Relaxed structures from a DFT study of the reaction O-InMe(dmp)* + NH3 → O-In(NH2)(dmp)* + CH4 (co-reactant's ligand exchange; following O-H* + InMe2(dmp) → O-InMe(dmp)* + CH4; the grafted In is bonded to one O of the surface; dmp = 3-dimethylaminopropyl) on α-cristobalite SiO2(101) with 4.9 single silanols per nm²

They can include metastable forms, forms that only their symmetry keeps from distorting, and reference structures, such as a clean host or a free molecule. Many lattices were held, and may come from another functional. Learned potentials proposed many of the starting structures, and made any amorphous part.

A slab (6 C, 33 H, 1 In, 2 N, 64 O and 32 Si atoms), relaxed in r2SCAN+rVV10 with the first 40 atoms held:
138
Lattice="12.8567 0 0 -2.0524 12.6918 0 0 0 25" pbc="T T F"
H 7.08 2.814 6
H 3.353 5.987 6
H -0.375 9.16 6
H 8.755 12.333 6
H 1.73 0.184 6.474
H 10.859 3.357 6.474
H 7.132 6.53 6.474
H 3.405 9.703 6.474
O 5.86 1.102 7.332
O 2.133 4.275 7.332
O 11.262 7.448 7.332
O 7.535 10.621 7.332
Si 6.589 2.542 7.355
Si 2.862 5.715 7.355
Si -0.866 8.888 7.355
Si 8.264 12.061 7.355
Si 2.254 0.294 7.843
O 9.266 0.518 7.774
Si 11.383 3.467 7.843
O 5.539 3.691 7.774
Si 7.656 6.64 7.843
O 1.812 6.864 7.774
Si 3.929 9.813 7.843
O 10.942 10.037 7.774
O 0 2.816 7.898
O 9.129 5.989 7.898
O 5.402 9.162 7.898
O 1.675 12.335 7.898
Si 5.232 0.017 8.345
O 2.383 1.84 8.29
Si 1.505 3.19 8.345
O 11.512 5.013 8.29
Si 10.634 6.363 8.345
O 7.785 8.186 8.29
Si 6.907 9.536 8.345
O 4.058 11.358 8.29
O 7.806 2.577 8.414
O 4.078 5.75 8.414
O 0.351 8.923 8.414
O 9.48 12.096 8.414
Si 9.107 1.72 8.855
O 10.409 2.677 8.867
Si 5.378 4.893 8.853
O 6.682 5.847 8.867
Si 1.651 8.068 8.859
O 2.958 9.017 8.864
Si 10.777 11.237 8.853
O -0.776 12.192 8.867
O 5.243 0.637 9.838
O 1.52 3.836 9.82
O 10.664 6.999 9.826
O 6.942 10.182 9.82
O 10.54 10.661 10.342
O 8.927 1.157 10.362
O 5.181 4.325 10.355
O 1.459 7.52 10.368
O 0.07 2.146 11.225
O 9.186 5.328 11.22
O 5.456 8.509 11.197
Si 6.246 9.925 11.244
O 1.719 11.667 11.25
Si 4.564 0.38 11.283
Si 0.837 3.575 11.25
Si 9.974 6.745 11.254
O 3.571 1.617 11.613
O -0.196 4.774 11.58
O 8.947 7.95 11.574
O 5.229 11.134 11.568
Si 9.378 1.361 11.906
Si 5.637 4.538 11.895
Si 1.904 7.739 11.915
Si 11.043 10.844 11.872
O -0.355 10.21 12.066
O 10.853 0.77 12.181
O 7.111 3.939 12.158
O 3.382 7.131 12.168
O 9.478 2.927 12.302
O 5.748 6.105 12.274
O -1.703 12.408 12.272
O 5.733 0.402 12.413
Si 12.413 1.116 12.379
O 1.994 3.611 12.378
Si 8.658 4.313 12.378
O 11.118 6.757 12.401
Si 4.935 7.496 12.36
O 2.002 9.283 12.352
O 7.394 9.934 12.387
Si 1.163 10.684 12.446
Si 3.315 2.749 12.741
Si -0.407 5.896 12.732
Si 8.716 9.065 12.727
Si 5.01 12.235 12.737
O 8.32 0.56 12.832
O 4.585 3.749 12.839
O 0.856 6.897 12.828
O 9.985 10.062 12.832
O -0.164 1.815 13.831
O 8.894 5.043 13.824
O 5.212 8.224 13.799
O 1.287 11.413 13.841
H 0.77 1.82 14.099
H 6.127 8.176 14.117
O 8.37 8.307 14.133
H 4.987 10.505 14.149
O 2.915 2.065 14.165
H -0.414 4.242 14.242
H 9.803 4.996 14.155
O -0.731 5.15 14.15
H 8.653 7.384 14.205
O 4.777 11.451 14.154
H 3.441 1.308 14.456
H 11.383 9.097 14.9
H 0.782 8.943 15.135
H 5.471 1.224 15.24
H 11.157 7.382 15.31
H 3.327 8.849 15.251
H 0.825 7.255 15.625
In 2.404 11.378 15.632
C 11.234 8.4 15.73
H -0.325 11.725 15.75
C 0.762 8.287 16.014
C 5.047 0.715 16.11
H 10.288 8.644 16.22
C 3.047 9.375 16.169
H 4.24 1.328 16.52
N 0.201 11.385 16.552
N -0.524 8.515 16.681
H 3.959 9.453 16.771
H -0.163 10.44 16.782
H 5.838 0.66 16.862
C 1.962 8.602 16.915
H 2.368 7.67 17.33
H 0.008 12.002 17.334
H -0.763 6.541 17.437
C -0.721 7.588 17.788
H 1.606 9.183 17.776
H 11.197 7.818 18.299
H 0.094 7.677 18.507

A slab (6 C, 33 H, 1 In, 2 N, 64 O and 32 Si atoms), relaxed in r2SCAN+rVV10 with the first 40 atoms held:
138
Lattice="12.8567 0 0 -2.0524 12.6918 0 0 0 25" pbc="T T F"
H 7.08 2.814 6
H 3.353 5.987 6
H -0.375 9.16 6
H 8.755 12.333 6
H 1.73 0.184 6.474
H 10.859 3.357 6.474
H 7.132 6.53 6.474
H 3.405 9.703 6.474
O 5.86 1.102 7.332
O 2.133 4.275 7.332
O 11.262 7.448 7.332
O 7.535 10.621 7.332
Si 6.589 2.542 7.355
Si 2.862 5.715 7.355
Si -0.866 8.888 7.355
Si 8.264 12.061 7.355
Si 2.254 0.294 7.843
O 9.266 0.518 7.774
Si 11.383 3.467 7.843
O 5.539 3.691 7.774
Si 7.656 6.64 7.843
O 1.812 6.864 7.774
Si 3.929 9.813 7.843
O 10.942 10.037 7.774
O 0 2.816 7.898
O 9.129 5.989 7.898
O 5.402 9.162 7.898
O 1.675 12.335 7.898
Si 5.232 0.017 8.345
O 2.383 1.84 8.29
Si 1.505 3.19 8.345
O 11.512 5.013 8.29
Si 10.634 6.363 8.345
O 7.785 8.186 8.29
Si 6.907 9.536 8.345
O 4.058 11.358 8.29
O 7.806 2.577 8.414
O 4.078 5.75 8.414
O 0.351 8.923 8.414
O 9.48 12.096 8.414
Si 10.777 11.237 8.85
Si 9.112 1.721 8.855
O 10.407 2.682 8.866
Si 5.376 4.891 8.862
O 6.681 5.847 8.866
Si 1.651 8.064 8.852
O 2.955 9.02 8.866
O -0.775 12.19 8.867
O 5.235 0.664 9.83
O 1.509 3.86 9.802
O 10.654 7.004 9.826
O 6.938 10.173 9.826
O 1.459 7.47 10.342
O 10.533 10.653 10.334
O 8.976 1.149 10.367
O 5.184 4.337 10.37
O 0.085 2.189 11.247
Si 0.851 3.622 11.248
O 9.158 5.351 11.221
O 5.463 8.502 11.228
O 1.707 11.723 11.229
Si 4.53 0.454 11.274
Si 9.961 6.761 11.255
Si 6.253 9.916 11.253
O 3.555 1.68 11.627
O -0.199 4.82 11.557
O 8.943 7.974 11.579
O 5.223 11.123 11.572
Si 9.424 1.379 11.91
Si 5.612 4.53 11.924
Si 1.906 7.721 11.878
Si 11.05 10.858 11.855
O -0.345 10.214 12.034
O 7.099 3.94 12.184
O 3.376 7.113 12.167
O 2.038 9.287 12.214
O -1.683 12.421 12.228
O 10.896 0.826 12.262
O 9.47 2.947 12.291
O 2.017 3.711 12.344
O 5.743 6.102 12.31
O 5.733 0.439 12.391
Si 12.478 1.149 12.413
Si 8.645 4.33 12.378
O 11.099 6.771 12.407
Si 4.922 7.487 12.381
O 7.397 9.951 12.401
Si 1.185 10.665 12.36
Si -0.412 5.923 12.724
Si 8.73 9.089 12.735
Si 5.011 12.273 12.679
O 8.343 0.557 12.81
Si 3.26 2.767 12.835
O 0.839 6.946 12.826
O 9.998 10.088 12.831
O 4.585 3.743 12.882
O 8.9 5.048 13.828
O 5.166 8.23 13.826
O 1.351 11.296 13.798
O -0.003 1.796 13.858
H 0.968 1.869 14.046
H 9.821 5.017 14.13
O -0.735 5.175 14.14
H 6.081 8.177 14.144
O 4.716 11.522 14.134
O 2.856 2.091 14.203
H 8.698 7.431 14.234
O 8.398 8.346 14.151
H 5.016 10.6 14.174
H -0.313 4.317 14.281
H 7.504 2.63 14.828
H 5.637 1.321 14.85
H 3.925 1.514 14.909
H -0.741 10.856 15.232
N 4.833 1.043 15.408
H 9.157 2.31 15.372
In 2.531 11.584 15.4
H -0.732 12.617 15.363
C 8.104 2.174 15.617
H 7.895 1.106 15.682
C -0.711 11.688 15.935
H 3.087 9.096 16.249
H 4.971 1.459 16.324
H 7.884 2.661 16.568
H -1.59 11.645 16.595
H 0.391 9.556 16.679
N 0.53 11.627 16.725
C 3.109 10.043 16.797
H 2.496 0.99 17.117
H 4.125 10.186 17.169
C 0.654 10.325 17.414
C 2.609 0.056 17.67
C 2.072 10.06 17.922
H 3.555 0.077 18.216
H -0.079 10.267 18.233
H -0.263 12.668 18.399
H 2.052 9.102 18.455
H 2.34 10.812 18.674

A slab (6 C, 33 H, 1 In, 2 N, 64 O and 32 Si atoms), relaxed in r2SCAN+rVV10 with the first 40 atoms held:
138
Lattice="12.8567 0 0 -2.0524 12.6918 0 0 0 25" pbc="T T F"
H 7.08 2.814 6
H 3.353 5.987 6
H -0.375 9.16 6
H 8.755 12.333 6
H 1.73 0.184 6.474
H 10.859 3.357 6.474
H 7.132 6.53 6.474
H 3.405 9.703 6.474
O 5.86 1.102 7.332
O 2.133 4.275 7.332
O 11.262 7.448 7.332
O 7.535 10.621 7.332
Si 6.589 2.542 7.355
Si 2.862 5.715 7.355
Si -0.866 8.888 7.355
Si 8.264 12.061 7.355
Si 2.254 0.294 7.843
O 9.266 0.518 7.774
Si 11.383 3.467 7.843
O 5.539 3.691 7.774
Si 7.656 6.64 7.843
O 1.812 6.864 7.774
Si 3.929 9.813 7.843
O 10.942 10.037 7.774
O 0 2.816 7.898
O 9.129 5.989 7.898
O 5.402 9.162 7.898
O 1.675 12.335 7.898
Si 5.232 0.017 8.345
O 2.383 1.84 8.29
Si 1.505 3.19 8.345
O 11.512 5.013 8.29
Si 10.634 6.363 8.345
O 7.785 8.186 8.29
Si 6.907 9.536 8.345
O 4.058 11.358 8.29
O 7.806 2.577 8.414
O 4.078 5.75 8.414
O 0.351 8.923 8.414
O 9.48 12.096 8.414
Si 9.11 1.72 8.855
O 10.409 2.679 8.867
Si 5.378 4.893 8.857
O 6.682 5.847 8.867
Si 1.65 8.065 8.853
O 2.955 9.018 8.867
Si 10.777 11.237 8.852
O -0.776 12.192 8.868
O 5.232 0.657 9.833
O 1.515 3.846 9.812
O 10.661 7.005 9.824
O 6.941 10.173 9.826
O 1.456 7.473 10.345
O 10.54 10.657 10.34
O 8.953 1.153 10.365
O 5.188 4.338 10.366
O 0.086 2.16 11.243
O 9.185 5.336 11.215
O 5.464 8.503 11.223
O 1.721 11.694 11.234
Si 4.548 0.419 11.283
Si 0.849 3.594 11.251
Si 9.974 6.753 11.254
Si 6.258 9.914 11.256
O -0.196 4.788 11.575
O 8.949 7.958 11.583
O 5.234 11.121 11.582
O 3.564 1.644 11.65
Si 9.409 1.368 11.907
Si 5.638 4.541 11.911
Si 1.912 7.709 11.882
Si 11.057 10.845 11.864
O -0.339 10.204 12.042
O 10.881 0.791 12.22
O 7.117 3.942 12.17
O 3.384 7.095 12.15
O 2.037 9.268 12.246
O 9.483 2.934 12.298
O 5.761 6.108 12.304
O -1.682 12.408 12.254
O 5.744 0.425 12.396
Si 12.452 1.123 12.398
O 2.011 3.658 12.361
Si 8.665 4.322 12.376
O 11.118 6.767 12.4
Si 4.926 7.486 12.374
O 7.403 9.934 12.402
Si 1.191 10.654 12.386
Si -0.407 5.906 12.729
Si 8.735 9.072 12.74
Si 5.017 12.258 12.707
O 8.343 0.553 12.822
Si 3.3 2.772 12.802
O 0.858 6.909 12.824
O 10.003 10.071 12.834
O 4.601 3.753 12.863
O 8.914 5.052 13.82
O 5.153 8.223 13.823
O 1.351 11.308 13.809
O -0.088 1.792 13.853
H 0.862 1.843 14.082
H 9.831 5.015 14.135
O -0.745 5.168 14.147
O 4.733 11.501 14.149
O 2.89 2.141 14.217
H 8.689 7.403 14.223
H 6.062 8.173 14.154
O 8.41 8.326 14.156
H 4.992 10.566 14.173
H -0.354 4.296 14.285
H 3.633 1.653 14.798
H 7.438 2.609 14.8
H 5.603 1.261 15.086
H -0.738 10.724 15.181
H 9.113 2.358 15.32
In 2.496 11.57 15.472
H -0.833 12.464 15.457
N 4.751 0.974 15.559
C 8.069 2.217 15.599
H 7.88 1.152 15.736
C -0.771 11.493 15.952
H 2.984 8.982 16.074
H 4.851 1.325 16.508
H 7.86 2.757 16.522
H 0.339 9.363 16.617
H -1.664 11.347 16.578
C 3.047 9.878 16.7
N 0.454 11.432 16.762
H 4.073 9.957 17.064
H 2.391 0.768 17.267
C 0.607 10.099 17.383
C 2.038 9.826 17.848
C 0.43 12.495 17.77
H -0.108 9.99 18.212
H 2.038 8.844 18.337
H 1.353 12.49 18.353
H -0.419 12.37 18.458
H 2.315 10.546 18.628

A slab (6 C, 33 H, 1 In, 2 N, 64 O and 32 Si atoms), relaxed in r2SCAN+rVV10 with the first 40 atoms held:
138
Lattice="12.8567 0 0 -2.0524 12.6918 0 0 0 25" pbc="T T F"
H 7.08 2.814 6
H 3.353 5.987 6
H -0.375 9.16 6
H 8.755 12.333 6
H 1.73 0.184 6.474
H 10.859 3.357 6.474
H 7.132 6.53 6.474
H 3.405 9.703 6.474
O 5.86 1.102 7.332
O 2.133 4.275 7.332
O 11.262 7.448 7.332
O 7.535 10.621 7.332
Si 6.589 2.542 7.355
Si 2.862 5.715 7.355
Si -0.866 8.888 7.355
Si 8.264 12.061 7.355
Si 2.254 0.294 7.843
O 9.266 0.518 7.774
Si 11.383 3.467 7.843
O 5.539 3.691 7.774
Si 7.656 6.64 7.843
O 1.812 6.864 7.774
Si 3.929 9.813 7.843
O 10.942 10.037 7.774
O 0 2.816 7.898
O 9.129 5.989 7.898
O 5.402 9.162 7.898
O 1.675 12.335 7.898
Si 5.232 0.017 8.345
O 2.383 1.84 8.29
Si 1.505 3.19 8.345
O 11.512 5.013 8.29
Si 10.634 6.363 8.345
O 7.785 8.186 8.29
Si 6.907 9.536 8.345
O 4.058 11.358 8.29
O 7.806 2.577 8.414
O 4.078 5.75 8.414
O 0.351 8.923 8.414
O 9.48 12.096 8.414
Si 9.108 1.719 8.856
O 10.409 2.677 8.867
Si 5.378 4.893 8.853
O 6.682 5.847 8.867
Si 1.651 8.068 8.858
O 2.957 9.017 8.864
Si 10.777 11.237 8.852
O -0.776 12.193 8.867
O 5.241 0.643 9.836
O 1.518 3.835 9.821
O 10.663 7 9.826
O 6.943 10.181 9.82
O 10.54 10.659 10.34
O 8.932 1.155 10.362
O 5.183 4.327 10.356
O 1.459 7.513 10.365
O 0.071 2.148 11.235
O 9.189 5.328 11.221
O 5.458 8.509 11.2
Si 6.248 9.925 11.245
O 1.721 11.668 11.238
Si 4.565 0.382 11.282
Si 0.838 3.577 11.253
Si 9.975 6.747 11.255
O 3.572 1.616 11.625
O -0.193 4.777 11.585
O 8.947 7.95 11.577
O 5.232 11.134 11.566
Si 9.383 1.361 11.906
Si 5.642 4.54 11.895
Si 1.908 7.736 11.909
Si 11.047 10.842 11.868
O -0.35 10.207 12.059
O 10.857 0.769 12.186
O 7.115 3.938 12.156
O 3.384 7.124 12.163
O 9.483 2.926 12.299
O 5.754 6.106 12.277
O 2.011 9.282 12.336
O -1.697 12.405 12.268
O 5.736 0.401 12.41
Si 12.419 1.112 12.385
O 1.998 3.615 12.378
Si 8.663 4.312 12.378
O 11.121 6.761 12.4
Si 4.935 7.495 12.361
O 7.397 9.935 12.387
Si 1.17 10.681 12.432
Si 3.318 2.755 12.747
Si -0.404 5.901 12.734
Si 8.718 9.067 12.728
Si 5.014 12.236 12.735
O 8.323 0.562 12.832
O 4.592 3.75 12.841
O 0.859 6.902 12.83
O 9.989 10.062 12.829
O -0.155 1.797 13.843
O 8.898 5.038 13.826
O 5.202 8.224 13.801
O 1.298 11.407 13.827
H 0.782 1.813 14.102
H 6.116 8.175 14.124
O 8.372 8.317 14.137
H 4.981 10.505 14.147
O 2.914 2.091 14.178
H 9.808 4.993 14.157
O -0.732 5.162 14.154
H 8.67 7.401 14.223
O 4.782 11.453 14.153
H -0.398 4.262 14.261
H 3.485 1.393 14.526
H -1.435 9.143 14.841
H 0.804 8.987 15.135
H 5.469 1.273 15.155
H 11.168 7.439 15.279
H 3.348 8.896 15.311
In 2.408 11.428 15.621
H -0.294 11.733 15.603
H 0.83 7.306 15.654
C 11.245 8.465 15.68
C 5.096 0.765 16.05
C 0.763 8.345 16.024
H 10.29 8.727 16.141
C 3.043 9.438 16.213
H 4.331 1.387 16.522
N 0.18 11.473 16.466
H 5.939 0.696 16.741
N -0.537 8.588 16.657
H -0.182 10.542 16.741
H 3.939 9.532 16.836
C 1.943 8.672 16.945
H -0.08 12.148 17.178
H -0.79 6.622 17.429
H 2.342 7.747 17.382
C -0.766 7.673 17.768
H 1.568 9.264 17.791
H 11.133 7.903 18.242
H 0.023 7.776 18.514

A slab (6 C, 33 H, 1 In, 2 N, 64 O and 32 Si atoms), relaxed in r2SCAN+rVV10 with the first 40 atoms held:
138
Lattice="12.8567 0 0 -2.0524 12.6918 0 0 0 25" pbc="T T F"
H 7.08 2.814 6
H 3.353 5.987 6
H -0.375 9.16 6
H 8.755 12.333 6
H 1.73 0.184 6.474
H 10.859 3.357 6.474
H 7.132 6.53 6.474
H 3.405 9.703 6.474
O 5.86 1.102 7.332
O 2.133 4.275 7.332
O 11.262 7.448 7.332
O 7.535 10.621 7.332
Si 6.589 2.542 7.355
Si 2.862 5.715 7.355
Si -0.866 8.888 7.355
Si 8.264 12.061 7.355
Si 2.254 0.294 7.843
O 9.266 0.518 7.774
Si 11.383 3.467 7.843
O 5.539 3.691 7.774
Si 7.656 6.64 7.843
O 1.812 6.864 7.774
Si 3.929 9.813 7.843
O 10.942 10.037 7.774
O 0 2.816 7.898
O 9.129 5.989 7.898
O 5.402 9.162 7.898
O 1.675 12.335 7.898
Si 5.232 0.017 8.345
O 2.383 1.84 8.29
Si 1.505 3.19 8.345
O 11.512 5.013 8.29
Si 10.634 6.363 8.345
O 7.785 8.186 8.29
Si 6.907 9.536 8.345
O 4.058 11.358 8.29
O 7.806 2.577 8.414
O 4.078 5.75 8.414
O 0.351 8.923 8.414
O 9.48 12.096 8.414
Si 10.776 11.239 8.842
Si 9.108 1.721 8.854
O 10.409 2.678 8.864
Si 5.376 4.889 8.857
O 6.68 5.846 8.867
Si 1.65 8.07 8.862
O 2.96 9.014 8.865
O -0.776 12.191 8.869
O 5.291 0.64 9.825
O 1.54 3.833 9.824
O 10.671 7.002 9.825
O 6.906 10.155 9.84
O 10.521 10.645 10.322
O 8.947 1.161 10.361
O 5.174 4.305 10.352
O 1.437 7.559 10.382
O 0.084 2.151 11.22
O 9.171 5.337 11.197
Si 9.977 6.74 11.249
O 1.777 11.635 11.209
Si 4.606 0.36 11.257
Si 0.876 3.566 11.261
O 5.479 8.506 11.312
Si 6.259 9.928 11.302
O 3.573 1.579 11.53
O -0.144 4.77 11.603
O 8.966 7.952 11.584
O 5.261 11.143 11.661
Si 11.063 10.839 11.827
Si 9.402 1.387 11.9
Si 5.626 4.496 11.897
Si 1.895 7.763 11.928
O -0.333 10.208 12.004
O 7.115 3.918 12.138
O 3.356 7.115 12.145
O 10.874 0.781 12.184
O -1.682 12.402 12.226
O 9.517 2.957 12.277
O 5.708 6.06 12.284
O 5.747 0.402 12.403
Si 12.436 1.111 12.362
O 2.025 3.551 12.4
Si 8.656 4.318 12.357
O 11.12 6.73 12.397
Si 4.906 7.457 12.415
O 1.992 9.297 12.418
O 7.444 9.929 12.41
Si 1.168 10.714 12.422
Si 3.341 2.651 12.719
Si -0.395 5.892 12.741
Si 8.762 9.061 12.745
O 8.345 0.621 12.839
O 4.598 3.666 12.838
O 0.842 6.925 12.847
O 10.037 10.065 12.83
Si 5.043 12.286 12.802
O -0.103 1.754 13.834
O 8.878 5.057 13.802
O 1.227 11.545 13.775
O 5.063 8.074 13.907
H 3.21 0.872 14.048
H 0.845 1.844 14.037
O 2.982 1.825 14.08
H 9.784 5.008 14.143
O -0.716 5.161 14.167
H 8.629 7.366 14.192
H 5.94 8.346 14.203
O 8.538 8.329 14.182
H -0.394 4.257 14.272
O 4.944 11.656 14.286
H 4.242 11.021 14.468
H -0.918 8.338 14.641
H 10.995 10.654 14.683
H -1.267 12.165 14.748
H 3.089 9.316 14.909
H 1.18 7.52 15.25
N -1.312 11.287 15.26
C -1.135 8.244 15.709
In 1.056 10.923 15.844
H 11.497 7.19 15.927
H 10.835 8.835 15.942
C 2.805 9.605 15.926
H -1.853 11.475 16.1
C 1.14 7.766 16.315
H 3.643 10.152 16.372
N 0.014 8.711 16.493
H 2.381 0.769 16.631
H 3.237 7.572 16.591
C 2.48 8.355 16.734
H 0.917 6.835 16.86
C 0.716 12.601 17.184
H 3.693 0.212 17.68
H 2.477 8.577 17.808
C -0.359 8.823 17.905
H -1.169 9.547 18.015
H -0.012 12.333 17.957
H -0.696 7.855 18.309
H 0.493 9.169 18.494

A slab (6 C, 33 H, 1 In, 2 N, 64 O and 32 Si atoms), relaxed in r2SCAN+rVV10 with the first 40 atoms held:
138
Lattice="12.8567 0 0 -2.0524 12.6918 0 0 0 25" pbc="T T F"
H 7.08 2.814 6
H 3.353 5.987 6
H -0.375 9.16 6
H 8.755 12.333 6
H 1.73 0.184 6.474
H 10.859 3.357 6.474
H 7.132 6.53 6.474
H 3.405 9.703 6.474
O 5.86 1.102 7.332
O 2.133 4.275 7.332
O 11.262 7.448 7.332
O 7.535 10.621 7.332
Si 6.589 2.542 7.355
Si 2.862 5.715 7.355
Si -0.866 8.888 7.355
Si 8.264 12.061 7.355
Si 2.254 0.294 7.843
O 9.266 0.518 7.774
Si 11.383 3.467 7.843
O 5.539 3.691 7.774
Si 7.656 6.64 7.843
O 1.812 6.864 7.774
Si 3.929 9.813 7.843
O 10.942 10.037 7.774
O 0 2.816 7.898
O 9.129 5.989 7.898
O 5.402 9.162 7.898
O 1.675 12.335 7.898
Si 5.232 0.017 8.345
O 2.383 1.84 8.29
Si 1.505 3.19 8.345
O 11.512 5.013 8.29
Si 10.634 6.363 8.345
O 7.785 8.186 8.29
Si 6.907 9.536 8.345
O 4.058 11.358 8.29
O 7.806 2.577 8.414
O 4.078 5.75 8.414
O 0.351 8.923 8.414
O 9.48 12.096 8.414
Si 10.776 11.239 8.842
Si 9.108 1.721 8.854
O 10.409 2.678 8.865
Si 5.376 4.889 8.857
O 6.68 5.845 8.867
Si 1.65 8.07 8.861
O 2.96 9.014 8.865
O -0.776 12.191 8.869
O 5.29 0.642 9.825
O 1.537 3.832 9.825
O 10.671 7.002 9.825
O 6.907 10.156 9.839
O 10.521 10.645 10.322
O 8.946 1.16 10.361
O 5.172 4.303 10.351
O 1.44 7.557 10.382
O 0.08 2.155 11.225
O 9.169 5.339 11.198
Si 9.975 6.742 11.249
O 1.772 11.641 11.208
Si 4.604 0.364 11.257
Si 0.875 3.569 11.264
O 5.476 8.507 11.307
Si 6.257 9.929 11.299
O 3.573 1.584 11.531
O -0.143 4.776 11.608
O 8.963 7.954 11.581
O 5.26 11.145 11.654
Si 11.061 10.84 11.828
Si 9.401 1.387 11.9
Si 5.625 4.497 11.895
Si 1.895 7.767 11.927
O -0.335 10.21 12.006
O 7.114 3.919 12.137
O 10.872 0.781 12.186
O 3.356 7.12 12.15
O -1.684 12.404 12.227
O 9.515 2.957 12.275
O 5.708 6.061 12.28
O 5.745 0.403 12.402
Si 12.434 1.113 12.365
O 2.024 3.553 12.402
Si 8.654 4.319 12.357
O 11.117 6.735 12.397
Si 4.908 7.459 12.413
O 1.995 9.303 12.408
O 7.44 9.928 12.41
Si 1.167 10.718 12.421
Si 3.341 2.654 12.721
Si -0.396 5.9 12.743
Si 8.76 9.062 12.743
O 8.342 0.622 12.839
O 4.598 3.669 12.839
O 0.84 6.935 12.847
O 10.034 10.066 12.83
Si 5.041 12.285 12.799
O -0.106 1.752 13.839
O 8.876 5.056 13.803
O 1.228 11.544 13.776
O 5.076 8.077 13.904
H 0.842 1.84 14.043
H 3.215 0.878 14.056
O 2.983 1.829 14.083
H 9.78 5.003 14.147
O -0.719 5.177 14.173
H 8.638 7.365 14.189
H 5.958 8.331 14.199
O 8.535 8.327 14.179
H -0.374 4.285 14.297
O 4.943 11.649 14.28
H 4.256 10.994 14.451
H -1.024 8.311 14.732
H 10.99 10.635 14.696
H -1.248 12.138 14.717
H 3.034 9.258 14.867
H 1.088 7.49 15.262
N -1.308 11.277 15.255
C -1.203 8.25 15.809
In 1.054 10.902 15.84
C 2.773 9.546 15.89
H 11.408 7.207 16.06
H 10.792 8.87 16.058
H -1.847 11.497 16.088
C 1.085 7.738 16.328
H 3.63 10.078 16.319
H 3.186 7.504 16.537
N -0.016 8.703 16.54
H 2.377 0.745 16.622
C 2.448 8.301 16.705
H 0.862 6.81 16.879
C 0.739 12.588 17.174
H 3.727 0.217 17.637
H 2.483 8.52 17.779
C -0.332 8.837 17.963
H 0.039 12.324 17.973
H -1.126 9.575 18.094
H -0.668 7.879 18.391
H 0.546 9.176 18.515

A slab (6 C, 33 H, 1 In, 2 N, 64 O and 32 Si atoms), relaxed in r2SCAN+rVV10 with the first 40 atoms held:
138
Lattice="12.8567 0 0 -2.0524 12.6918 0 0 0 25" pbc="T T F"
H 7.08 2.814 6
H 3.353 5.987 6
H -0.375 9.16 6
H 8.755 12.333 6
H 1.73 0.184 6.474
H 10.859 3.357 6.474
H 7.132 6.53 6.474
H 3.405 9.703 6.474
O 5.86 1.102 7.332
O 2.133 4.275 7.332
O 11.262 7.448 7.332
O 7.535 10.621 7.332
Si 6.589 2.542 7.355
Si 2.862 5.715 7.355
Si -0.866 8.888 7.355
Si 8.264 12.061 7.355
Si 2.254 0.294 7.843
O 9.266 0.518 7.774
Si 11.383 3.467 7.843
O 5.539 3.691 7.774
Si 7.656 6.64 7.843
O 1.812 6.864 7.774
Si 3.929 9.813 7.843
O 10.942 10.037 7.774
O 0 2.816 7.898
O 9.129 5.989 7.898
O 5.402 9.162 7.898
O 1.675 12.335 7.898
Si 5.232 0.017 8.345
O 2.383 1.84 8.29
Si 1.505 3.19 8.345
O 11.512 5.013 8.29
Si 10.634 6.363 8.345
O 7.785 8.186 8.29
Si 6.907 9.536 8.345
O 4.058 11.358 8.29
O 7.806 2.577 8.414
O 4.078 5.75 8.414
O 0.351 8.923 8.414
O 9.48 12.096 8.414
Si 10.776 11.239 8.849
Si 9.108 1.721 8.85
O 10.409 2.678 8.865
Si 5.376 4.889 8.854
O 6.68 5.846 8.867
Si 1.652 8.07 8.86
O 2.959 9.017 8.865
O -0.773 12.188 8.869
O 5.274 0.612 9.84
O 1.543 3.84 9.819
O 10.675 7 9.825
O 6.906 10.173 9.831
O 5.175 4.288 10.342
O 10.516 10.673 10.34
O 8.934 1.158 10.354
O 1.457 7.552 10.381
O 0.111 2.118 11.184
O 9.171 5.343 11.204
Si 4.608 0.346 11.285
Si 0.875 3.547 11.25
Si 9.988 6.742 11.254
O 5.481 8.504 11.267
Si 6.256 9.929 11.287
O 1.779 11.621 11.288
O 3.577 1.566 11.563
O -0.173 4.727 11.597
O 8.985 7.959 11.588
O 5.249 11.132 11.666
Si 9.407 1.386 11.886
Si 5.639 4.486 11.882
Si 1.908 7.728 11.929
Si 11.047 10.848 11.857
O -0.35 10.2 11.997
O 10.877 0.771 12.146
O 7.125 3.901 12.126
O 5.739 6.054 12.245
O 3.386 7.122 12.159
O 9.53 2.955 12.262
O -1.678 12.407 12.275
O 5.757 0.4 12.424
Si 12.434 1.117 12.351
O 2.028 3.555 12.384
Si 8.663 4.312 12.354
O 11.138 6.721 12.396
Si 4.944 7.452 12.385
O 7.437 9.935 12.395
O 1.966 9.255 12.453
Si 1.143 10.669 12.46
Si 3.343 2.665 12.725
Si -0.394 5.853 12.739
Si 8.75 9.067 12.745
O 8.351 0.626 12.831
O 4.604 3.677 12.832
O 0.872 6.852 12.827
O 10.014 10.075 12.847
Si 5.058 12.281 12.805
O -0.164 1.854 13.79
O 8.877 5.035 13.807
O 5.179 8.076 13.867
O 1.164 11.438 13.855
H 3.206 0.929 14.11
H 0.762 1.841 14.084
O 2.987 1.878 14.111
H -0.436 4.204 14.244
H 9.776 4.972 14.162
O -0.714 5.127 14.165
H 8.677 7.382 14.216
H 6.093 8.196 14.159
O 8.442 8.319 14.161
H -0.367 8.678 14.213
O 4.974 11.66 14.295
H 4.52 10.822 14.434
H -1.132 11.938 14.805
H 1.478 7.646 15.099
H 3.562 9.219 15.055
H 10.169 11.584 15.079
C -0.775 8.658 15.224
H 11.299 9.41 15.311
H -1.197 7.66 15.415
N -1.8 11.743 15.548
In 1.577 10.939 15.872
C 3.218 9.532 16.046
H -1.907 12.611 16.063
C 1.318 7.886 16.154
N 0.288 8.955 16.199
H 2.552 0.704 16.422
H 0.915 6.983 16.636
H 4.071 9.956 16.582
H 3.324 7.453 16.707
C 2.645 8.313 16.77
C 0.891 12.6 17.058
C -0.31 9.061 17.538
H -1.04 9.872 17.532
H 3.767 0.314 17.648
H 0.101 12.267 17.733
H -0.81 8.121 17.812
H 2.517 8.52 17.84
H 0.461 9.276 18.281
